Formula & Symmetry & Case & Method & Remark & Result \\
\hline
Ta$_5$N$_6$ & P6$_3$/mcm & F bound to the N vacancy, F coordinated by 4 Ta and 4 N & RPBE on rescaled r2SCAN geometries & not checked against measurements; the real crystal is probably full of vacancies, unlike this ideal one & binding energy of interstitial F to the vacancy (positive if they attract, without zero-point energy) 2.69 eV; binding energy of interstitial F to the vacancy (positive if they attract, with zero-point energy from r2SCAN) 2.71 eV \\
low-cristobalite SiO$_2$(101) with 4.9 single silanol groups per square nanometre & - & reaction O-VO(OiPr)2* → O-VO(OH)(OiPr)* + MeCH=CH2 (alkene elimination; following O-H* + VO(OiPr)3 → O-VO(OiPr)2* + iPrOH; the grafted V is bonded to one O of the surface), 1.63 nm² supercell & r2SCAN+rVV10 & - & zero-point correction to the activation barrier -0.16 eV; zero-point correction to the reaction energy (to the separated products) -0.15 eV \\
gaseous Zr(MeCp) & - & name: (methylcyclopentadienyl)zirconium & G0W0@ωB97X-D3(BJ)//ωB97X-D3(BJ) & not checked against measurements; a ground state's spin is unsure & binding energy of occupied level 19 (counted from the highest, with levels of like energy grouped) 26.5 eV; binding energy of occupied level 20 (counted from the highest, with levels of like energy grouped) 33.7 eV; binding energy of occupied level 21 (counted from the highest, with levels of like energy grouped) 35.4 eV \\
surface reaction SiH$_3$CH$_3$* → SiH$_2$CH$_3$* + H* on silicon-terminated NiSi$_2$(111) precovered with 5.2 CH$_3$/nm² & - & supercell area of 1.15 nm² & r2SCAN+rVV10//rev-vdW-DF2 & not checked against measurements & reaction energy (each species adsorbed separately) -0.68 eV \\
amorphous oxide of In and Ga in the atomic ratio 1:5 & - & O atom (bonded to 1 In and 2 Ga; 3.88 Å from the defect) at an O vacancy (charge +2; the missing O was bonded to 1 In and 2 Ga; nearest metals Ga at 1.9 Å, In at 2.2 Å, Ga at 2.3 Å, Ga at 3.2 Å and Ga at 3.3 Å) & r2SCAN & not checked against measurements; a learned potential made the glass; without the cell's charged background, about 0.2 eV higher per unit of positive charge; with the core hole its sign may differ & initial-state O 1s binding-energy shift (relative to its element's mean in the defect-free film) 0.10 eV; initial-state O 1s binding-energy shift (relative to the same atom without the defect) -0.03 eV \\
amorphous oxide of In and Ga in the atomic ratio 1:1 & - & In atom (neighbours O at 2.16, 2.20, 2.21, 2.21, 2.24 and 2.34 Å; nearest metal Ga at 3.05 Å; 6.21 Å from the defect) at an O vacancy holding one H (charge 0; as H on metal; the missing O was bonded to 1 In and 2 Ga; nearest metals In at 2.1 Å, Ga at 2.1 Å, Ga at 2.2 Å, Ga at 3.1 Å and In at 3.4 Å) & HSE06 on r2SCAN geometries & not checked against measurements; a learned potential made the glass; this method's Ga and In couplings were 30 to 70% too small in two measured radicals; the isotropic part lacks core polarization; this form is never the stable one in HSE06 & isotropic ¹¹⁵In hyperfine coupling 110 MHz; principal ¹¹⁵In hyperfine value (smallest in size) 108 MHz; principal ¹¹⁵In hyperfine value (middle in size) 108 MHz; principal ¹¹⁵In hyperfine value (largest in size) 115 MHz \\
short-circuited Mo(110)/HfO$_2$(001)/Mo(110) capacitor with a polar Pca2_1 film & - & 8 cation planes thick, bcc Mo strained to fit the film, abrupt single-domain model, polarization counted from cubic fluorite, with 1/2 N added for each outermost cation at its top interface & TASK on r2SCAN+rVV10 geometries & not checked against measurements & difference between the polarities in the two interfaces' mean electron barrier (polarized up minus down) -0.31 eV \\
O interstitial near the interface of SiO$_2$ on both c-plane faces of 4H-SiC (model no. 3) & - & SiO$_2$/4H-SiC interface 1 (Si face, (0001)), 5.6 Å into the 4H-SiC, bonded to 1 C and 2 Si for q = +2, to 4 Si for q = -2 & HSE06 & one site in one model; its depth differs with its charge; this method missed its lab check; includes rebonding & vertical level above valence band of 4H-SiC (charge +1 to 0) 2.07 eV; relaxation energy after the vertical transition (charge +1 to 0) 1.79 eV; mass-weighted displacement ΔQ between the charge states (+1/0) 8.3 amu^½ Å \\
clean Si(001)-2×1, with its top layer of As & - & neutral S atom on Si's site, 2.36 nm² cell & r2SCAN+rVV10 & this method missed its lab check; may include the trapping of the dopant's carrier & segregation energy from the ninth atomic layer to the fourth atomic layer (under a dimer row) (negative if favourable) 0.01 eV; segregation energy from the ninth atomic layer to the sixth atomic layer (negative if favourable) -0.02 eV \\
gaseous BH2Me & - & name: methylborane & binary-encounter-Bethe (BEB) theory on G0W0 levels//ωB97X-D3(BJ) & not checked against measurements & electron energy at the peak of the ionization cross section 70 eV \\
amorphous oxide of In and Zn in the atomic ratio 2:1 & - & O atom (bonded to 2 In and 2 Zn; 3.44 Å from the defect) at an O vacancy (charge +2; the missing O was bonded to 3 In; nearest metals In at 2.0 Å, In at 2.5 Å, In at 3.4 Å, In at 3.5 Å and In at 3.7 Å) & HSE06 on r2SCAN geometries & such values missed their lab check; a learned potential made the glass & quadrupole coupling C_Q of ¹⁷O 4.05 MHz \\
α-Al2O3 & R-3c & Cr on Al's site, charge +2, spin 1/2, about C1 symmetry, nucleus: Al with 6 O at 1.82 to 2.05 Å, 2.84 Å from the atom with the most spin & PBEsol on HSE06 geometries & the isotropic part lacks core polarization & isotropic ²⁷Al hyperfine coupling a 20.1 MHz; axial ²⁷Al hyperfine coupling b (A∥ = a + 2b) 1.75 MHz \\
amorphous indium gallium zinc oxide with an atomic ratio of In:Ga:Zn = 2:1:1 & - & Ga atom (with a share of the trapped electrons; neighbours O at 1.94, 2.04 and 2.04 Å; H at 1.73 Å; nearest metal In at 2.66 Å; 1.53 Å from the defect) at an O vacancy holding one H (charge -1; as H on metal; the missing O was bonded to 1 In, 1 Ga and 1 Zn; nearest metals Ga at 1.5 Å, In at 1.9 Å, Zn at 2.4 Å, Ga at 3.4 Å and Ga at 3.6 Å) & LAK on r2SCAN geometries & such values missed their lab check; a learned potential made the glass; it may ionize in a larger cell; metals trap two of the electrons, and in HSE06 such forms are almost never as stable as charge +1 & quadrupole coupling C_Q of ⁷¹Ga 16.0 MHz; field-gradient asymmetry η 0.77 \\
elementary step CH$_2$CH(CH$_2$)NH* + * → CH$_2$CH(CH$_2$)N* + H* on NiAl(100) with Al termination & - & - & rev-vdW-DF2 & - & N-H distance in the transition state (breaking bond) 1.61 Å; magnitude of the transition state's imaginary frequency (rigid slab) 1435 cm-1; net Bader charge on the adsorbate in the transition state -2.90 e; zero-point correction to the forward barrier -0.24 eV \\
clean (-111)-oriented monoclinic ZrO$_2$ surface & - & O atom (bonded to C and Al, and to Zr of the surface) of intact adsorbed AlMe2(OiPr), adsorption density 0.75 nm⁻² & HSE06 ΔSCF on r2SCAN+rVV10 geometries & not checked against measurements & core-level O 1s binding-energy shift (relative to O bonded to C and Al in gaseous AlMe2(OiPr)) 0.11 eV \\
a bilayer of WSSe (Se-W-S from the bottom) on WSSe (S-W-Se from the bottom) sliding from AbA BcB to AbA CaC stacking & - & under a vertical pressure of 1 GPa, sites lettered from the bottom, anions in capitals & r2SCAN+rVV10 & not checked against measurements & peak interlayer shear stress 537 MPa; 2D elastic constant C11 of one layer 145.4 N/m; 2D elastic constant C12 of one layer 30.0 N/m \\
amorphous Si$_3$N$_4$ slab bearing 4.3 NH$_2$ and 4.3 NH per square nanometer of surface & - & etch step (*N)2(*NH)Si(NH2) + HF(g) + NH3(g) → (*N)2SiF(NH2)···*NH2 + NH3(g) (HF adding across the Si-N back bond (to *NH), with NH3 as the proton's relay), reacting Si with initial Si–N 1.71, 1.71, 1.81, 1.85 Å, 1.16 nm² supercell & RPBE//r2SCAN+rVV10 & not checked against measurements; a proton is already shared or passed in the adsorbed state; one patch of a glass that a learned potential made; one site of one small amorphous model; the surface is metastable, as it has a lower form & co-adsorption energy of both molecules before reaction (negative if bound) -0.68 eV \\
decomposition of CH$_3$OH* to CH$_3$O* + H* over Ir(111) in the presence of coadsorbed cyclopentadienyl (Cp) at 1.9 nm⁻² & - & supercell area of 1.61 nm² & optB88-vdW//rev-vdW-DF2 & the same calculation in rev-vdW-DF2 missed its lab check on clean surfaces' barriers; the layer has a lower arrangement that the search missed; it binds differently on the clean surface; the clean surface's cell may differ in width & energy of the transition state less that on the clean surface, both relative to the gas 0.04 eV \\
amorphous HfO$_2$ with 6.7 F per nm², with adsorbed HCOOH & - & adsorbed as the whole molecule, 0.84 per square nanometre & r2SCAN+rVV10 & not checked against measurements; one small patch, and a learned potential made the glass; the surface is metastable, as it has a lower form; at best metastable, as a reacted form is lower in r2SCAN+rVV10; a bond of the surface opens & adsorption energy (negative if bound) -1.58 eV \\
O vacancy decorated with 2 F atoms in the interfacial region of amorphous SiO$_2$ on monolayer MoS$_2$ & - & 1.8 Å into the a-SiO$_2$ from interface 1 & HSE06+D3(BJ) & one site in one model; not checked against measurements & passivation reaction energy (negative if exothermic) exchanging atoms with F2 molecules (Fermi level at mid-gap of monolayer MoS2) -10.22 eV; passivation reaction energy (negative if exothermic) from 2 HF, releasing H2 (Fermi level at mid-gap of monolayer MoS2) -4.41 eV \\
adsorbed B$_2$H$_6$ on fluorinated bixbyite-phase In$_2$O$_3$(111) with a bridging F density of 3.4 nm⁻² & - & adsorbed as the whole molecule, 0.56 per square nanometre & RPBE-D3//r2SCAN+rVV10 & not checked against measurements; at best metastable, as a reacted form is lower in r2SCAN+rVV10 & adsorption energy (negative if bound) -0.35 eV \\
reaction 9 Mo2N(s) + (CH3)3CNH2(g) → 4 Mo2C(s) + 10 MoN(s) + 11/2 H2(g) & - & - & RPBE//rev-vdW-DF2 & not checked against measurements & electronic reaction energy 0.55 eV; reaction free energy with each gas at 1 bar (200 °C) -2.53 eV; reaction free energy with each gas at 1 bar (300 °C) -2.92 eV; reaction free energy with each gas at 1 bar (400 °C) -3.31 eV \\
reactant complex of the gas-phase reaction Mo(MeCp)(CO)(NO) + SiH(OSiH3)3 → MoH(Si(OSiH3)3)(MeCp)(CO)(NO) & - & singlet; second reactant: a molecular model of a hydride; surface modeled: silica & ωB97X-D3(BJ) & - & entropy at 298 K and 1 bar relative to the separated reactants -206.5 J/(mol K); Mo-Si distance (additional bond between the two reactants) 2.47 Å; Mo-Si Mayer bond order (additional bond between the two reactants) 0.75; Mo-H distance (additional bond between the two reactants) 1.73 Å; Mo-H Mayer bond order (additional bond between the two reactants) 0.62; total Hirshfeld charge on the first reactant's atoms 0.23 e \\
adsorbate-free buckled-dimer Si(100)-p(2×2) surface & - & one impact of a neutral 25 eV Kr atom, incident at 90° to the surface plane, undeflected path 1.79 and 0.84 Å from Si atoms at the top and 1.4 Å below it, respectively, target temperature 0 K, depth increasing inward from the highest host atom & r2SCAN molecular dynamics & one trajectory, not a mean & depth of the projectile (at 50.7 fs) 0.02 Å; depth of the projectile (at 57.9 fs) 0.38 Å; depth of the projectile (at 125.9 fs) 1.70 Å; depth of the projectile (at 251.9 fs) 1.73 Å; depth of the projectile (at 347.9 fs) 0.01 Å; depth of the projectile (at 419.9 fs) -1.93 Å \\